{"compound": "4H-SiC", "space_group": "#186", "system": "As substituting for Si (AsSi), 4H phase, silicon k position, q = +1, orientation-averaged, no scattering by free electrons or holes", "method": "HSE06 (partly with r2SCAN force constants) + T-matrix and Boltzmann transport", "remark": "the same calculation in r2SCAN missed its lab check on dopants that give free carriers; the defect's scattering is probably a little low", "300 K lattice thermal conductivity at a defect density of 1E17 cm-3 [W/(m·K)]": 471, "phonon thermal conductivity at 300 K and a defect density of 1 × 10¹⁸ cm⁻³ [W/(m·K)]": 462, "κ_lat(300 K) at a defect concentration of 1×10¹⁹ cm⁻³ [W/(m·K)]": 403, "lattice thermal conductivity at 300 K for a defect concentration of 1 × 10²⁰ cm⁻³ [W/(m·K)]": 243, "κ_lat(300 K) at a defect concentration of 1×10²¹ cm⁻³ [W/(m·K)]": 104}